AuCuIn in P63/mmc | DFT-PBEsol | enthalpy of formation: -0.05 eV atom⁻¹
rhombohedral GaAl$_{6}$As$_{7}$ in R3m, No. 160 | DFT-PBEsol (remark: doubtful: it includes the strain energy of another functional's geometry) | enthalpy of formation: -0.38 eV atom⁻¹
Sr2HfRuO6 in I4/m | DFT-PBEsol | enthalpy of formation: -2.69 eV atom⁻¹
orthorhombic Rb$_{2}$Pt$_{3}$S$_{4}$ in Fmmm, No. 69 | DFT-PBEsol | enthalpy of formation: -0.74 eV atom⁻¹
B2 RuSi | DFT-PBEsol (remark: doubtful: it includes the strain energy of another functional's geometry) | enthalpy of formation: -0.68 eV atom⁻¹; vs lab value: RuSi (phase not stated): formation enthalpy = -15.9 kcal/mol (298 K)
orthorhombic BaPbRu$_{2}$O$_{6}$ in Imm2, No. 44 | MACE-MPA-0 (machine-learned potential) | enthalpy of formation: -1.46 eV atom⁻¹
hexagonal Pt$_{6}$Ge$_{2}$Si in P$\bar{6}$, No. 174 | PET-OMat-S (machine-learned potential) | enthalpy of formation: -0.44 eV atom⁻¹
trigonal ZrSn$_{3}$S$_{4}$Se$_{4}$ in P3m1, No. 156 | PBE+D3(BJ) | enthalpy of formation: -0.70 eV atom⁻¹
trigonal Ge$_{3}$N$_{4}$ in P31c, No. 159 | PW91 (remark: doubtful: it includes the strain energy of another functional's geometry) | enthalpy of formation: -0.06 eV atom⁻¹; vs lab value: Ge3N4 (phase not stated): formation enthalpy = -65.3 kJ/mol (298 K)
tetragonal SnSi$_{4}$C$_{5}$ in I$\bar{4}$m2, No. 119 | DFT (r2SCAN) (remark: doubtful: it includes the strain energy of another functional's geometry) | enthalpy of formation: -0.07 eV atom⁻¹
Bi3SbTe6, sheet | DFT-PBEsol | enthalpy of formation: -0.16 eV atom⁻¹
trigonal Ge$_{5}$Sn$_{7}$ in P3m1, No. 156 | PET-OMAD-S (machine-learned potential) | enthalpy of formation: 0.06 eV atom⁻¹
hexagonal MoTaS$_{2}$Se$_{2}$ in P$\bar{6}$m2, No. 187 | MACE-MPA-0 (machine-learned potential) (remark: doubtful: it includes the strain energy of another functional's geometry) | enthalpy of formation: -0.78 eV atom⁻¹
trigonal Ga$_{4}$Te$_{2}$SeS in P3m1, No. 156 | SevenNet-l3i5+D3(BJ) (machine-learned potential) | enthalpy of formation: -0.43 eV atom⁻¹
tetragonal Sc$_{5}$In$_{2}$N$_{7}$ in I4/mmm, No. 139 | PET-OMat-S (machine-learned potential) | enthalpy of formation: -1.30 eV atom⁻¹
BiP3Se2Te4 in Imm2 | DFT-PBEsol | enthalpy of formation: 0.13 eV atom⁻¹
rock-salt ZrC in Fm-3m | rSCAN | enthalpy of formation: -1.07 eV atom⁻¹; vs lab value: formation enthalpy = -196.65 kJ/mol (298 K)
monoclinic ZrTa$_{2}$SnS$_{8}$ in P2, No. 3 | DFT (LDA) (remark: doubtful: it includes the strain energy of another functional's geometry) | enthalpy of formation: -1.10 eV atom⁻¹
orthorhombic GeHfO$_{3}$ in Amm2, No. 38 | PW91 (remark: doubtful: it includes the strain energy of another functional's geometry) | enthalpy of formation: -2.41 eV atom⁻¹
NaLiAl2O4 in C2/m | DFT-PBEsol | enthalpy of formation: -2.67 eV atom⁻¹
SbInNi2O6 in R3 | DFT-PBEsol (remark: not the ground state) | enthalpy of formation: -1.23 eV atom⁻¹
tetragonal Ca$_{2}$TiSnO$_{6}$ in P4mm, No. 99 | SCAN (remark: doubtful: it includes the strain energy of another functional's geometry) | enthalpy of formation: -2.92 eV atom⁻¹
orthorhombic NdFeP$_{3}$ in Pbcm, No. 57 | DFT-PBE | enthalpy of formation: -0.77 eV atom⁻¹
orthorhombic MnVC$_{2}$ in Amm2, No. 38 | PET-OMat-S (machine-learned potential) | enthalpy of formation: 0.21 eV atom⁻¹